DFT results

reaction Ni(iPr-amd)2* → Ni(CH3CH(CH3)NC(CH2)NCH(CH3)CH3)(iPr-amd)* + H* on Ni/Si-terminated NiSi(111) precovered with 1.3 N(CH3)2 per nm², 1.54 nm² cell, iPr-amd: N,N'-diisopropylacetamidinate | harmonic transition-state theory on r2SCAN+rVV10//rev-vdW-DF2 (remark: the same calculation in rev-vdW-DF2 missed its lab check on clean surfaces' barriers; may be too fast, as any rise to the separated fragments isn't counted) | log₁₀ of the reaction probability per gas-surface collision at 300 °C, without blocking by the layer: 0.0
CaF2 (111) surface, reaction Ca* + 2 F* + 2 CO(g) → Ca vacancy + CaF2(CO)2(g) at a top Ca atom (originally bonded to 7 F), 1.52 nm² supercell | r2SCAN+rVV10 (remark: not checked against measurements) | overall ΔE per removed atom: 5.78 eV
amorphous Ga2O3, Ga atom (with a share of the trapped electrons; neighbours O at 1.89, 1.95 and 2.00 Å; nearest metal Ga at 2.48 Å; 1.83 Å from the defect) at an O vacancy holding one H (charge -1; as H on metal; the missing O was bonded to 3 Ga; nearest metals Ga at 1.5 Å, Ga at 1.8 Å, Ga at 2.2 Å, Ga at 3.3 Å and Ga at 3.4 Å) | HSE06 on r2SCAN geometries (remark: such values missed their lab check; a learned potential made the glass; metals trap two of the electrons; the sign means little, as η is near 1) | C_Q (e²qQ/h) of ⁷¹Ga: -17.6 MHz | quadrupolar asymmetry: 1
reaction IrCp(CO)2* → Ir(cyclo[CCHCHCHCH])(CO)2* + H* on Ir(211) | harmonic transition-state theory on RPBE//rev-vdW-DF2 (remark: an adsorbate's ring lies on the surface, and has nearly left its metal; it probably has a faster way to split) | 300 °C reverse rate constant per site at unit coverages, log10(k/s⁻¹): 0.9
diamond (carbon), germanium on a lattice site adjacent to a carbon vacancy (Ge_C–v_C), charge -1, spin 1/2, about C2h symmetry, nucleus: Ge with 6 C at 2.00 to 2.02 Å, part of the defect, 2.02 Å from the atom with the most spin | r2SCAN on HSE06 geometries (remark: the isotropic part lacks core polarization) | isotropic ⁷³Ge hyperfine constant: 42.7 MHz | ⁷³Ge axial hyperfine parameter b (defined by A∥ = a + 2b): -0.79 MHz
Si0.5Ge0.5(100)-(2×1) with the single dangling bond of every dimer atom passivated by H, band of the Ge-H stretch of GeH bonded to Ge and two Si (one mode per cell) at the reacting site after the step Si-H* + Hf(NEtMe)4 → Si-Hf(NEtMe)3* + HNEtMe, 1.2 nm² surface cell | GGA-PBEsol (remark: one random arrangement of the alloy; the product may have lower forms) | harmonic frequency: 1979 cm^-1
the gas-phase ligand exchange Rh(C2H5)2Cl + Zn(C2H5)2 → Rh(C2H5)3 + Zn(C2H5)Cl | transition-state theory with Eckart tunneling on PBE0-D3(BJ)//ωB97X-D3(BJ) (remark: not checked against measurements; overstated, as the saddle lies below the reactants) | log₁₀ of the rate coefficient in cm³ molecule⁻¹ s⁻¹ at 100 °C in the high-pressure limit: -9.7 | log₁₀ of the rate coefficient in cm³ molecule⁻¹ s⁻¹ at 200 °C in the high-pressure limit: -10.9 | log₁₀ of the rate coefficient in cm³ molecule⁻¹ s⁻¹ at 300 °C in the high-pressure limit: -11.9 | log₁₀ of the rate coefficient in cm³ molecule⁻¹ s⁻¹ at 400 °C in the high-pressure limit: -12.6
Co(Me-amd)2 adsorbed on Co/Si-terminated CoSi(100) precovered with 14.1 Si per nm², 1.56 nm² cell, Me-amd: N,N'-dimethylacetamidinate | RPBE//rev-vdW-DF2 (remark: the same calculation in rev-vdW-DF2 missed its lab check on clean surfaces; the surface itself rearranges) | surface binding energy of the adsorbate, Eb (negative if bound): -2.18 eV
cubic scandium oxide, fluorine dopant on an oxygen site adjacent to a zirconium dopant on a scandium site (F_O–Zr_Sc), Sc site (6 × O, 2.08–2.16 Å), q = 0 | r²SCAN (remark: such values missed their lab check) | initial-state O 1s core-level shift ΔEB with respect to the perfect crystal for the atom at 3.4 Å from the defect centre: 0.14 eV | initial-state O 1s core-level shift ΔEB with respect to the perfect crystal for the atom at 3.5 Å from the defect centre: 0.17 eV | initial-state O 1s core-level shift ΔEB with respect to the perfect crystal for the atom at 4.2 Å from the defect centre: 0.12 eV | initial-state O 1s core-level shift ΔEB with respect to the perfect crystal for the atom at 4.4 Å from the defect centre: 0.06 eV | initial-state O 1s core-level shift ΔEB with respect to the perfect crystal for the atom at 4.6 Å from the defect centre: 0.26 eV
a free-standing (111) film of 6 cation layers cut from polar orthorhombic (Pca21) ZrO2, polar axis c, with 1 × (OH⁻ added on the positive face and H⁺ added on the negative face), doped with 1 Ti for Zr per 46 Å² cell, dopants in the outermost cation layer at the polarization's positive face | one-shot HSE06 on r2SCAN+rVV10 orbitals and geometries (remark: not checked against measurements) | E_sol vs. TiO2 (rutile, consumed) and ZrO2 (monoclinic, released): 0.109 eV per Ti
the reaction ZrCl* → Zr* + Cl* on Al-terminated D023-ZrAl3(110) | harmonic transition-state theory on optB88-vdW//rev-vdW-DF2 (remark: the same calculation in rev-vdW-DF2 missed its lab check on barriers) | log10(k1/s⁻¹), forward step, T = 200 °C: -0.9 | log10(k1/s⁻¹), forward step, T = 300 °C: 1.4 | log10(k1/s⁻¹), forward step, T = 400 °C: 3.0 | 300 °C reverse rate constant per site at unit coverages, log10(k/s⁻¹): 8.9
interstitially incorporated Na in amorphous Cu50Zr50, seeded in the largest open-volume sites and relaxed, site-averaged | PBEsol on r2SCAN geometries (remark: not checked against measurements; a learned potential made the glass) | E_sol vs. bulk Na: 2.00 eV | E_sol at the TS of the minimum-barrier hop (vs. bulk Na): 3.09 eV